Calculations on Co₉Mo₂V (space group P3̄m1, #164) with r2SCAN+rVV10 yield a formation energy from the elements of 0.12 eV/atom.
With DFT (r2SCAN), we obtain for Sr2IrCuN2 (space group Pmmm) a mass density of 7.070 g/cm^3, an average distance from each atom to its closest neighbor of 2.134 angstrom, a length of lattice vector a of 3.740 angstrom, a unit cell dimension b of 3.764 angstrom, a lattice constant c of 7.658 angstrom and a mean Sr-site bond distance (CN = 4) of 2.681 angstrom.
With MACE-MPA-0 (machine-learned potential), we obtain for Au₂RbCsO₄ (space group Amm2, #38) a shear modulus (VRH average) of 14.90 GPa, a VRH Young's modulus of 39.03 GPa, a frequency of the highest optical mode at Γ in the computed cell of 572.0 cm-1, an excess enthalpy over a mechanical mixture of Cmcm RbAuO₂ and Cmcm CsAuO₂ of 4.918 meV/atom, a Poisson's ratio ν_H in the Hill approximation of 0.309 and a polycrystalline longitudinal sound velocity of 3.048 km/s.
With DFT (r2SCAN), we obtain for Ca2Ir (space group Fm-3m) an elastic tensor component C44 of 13.32 GPa, a Poisson's ratio ν_H in the Hill approximation of 0.316, a polycrystalline longitudinal sound velocity of 3.766 km/s, a transverse wave speed c_T in a polycrystalline solid of 1.952 km/s and a Debye temperature from elastic constants of 217.6 K.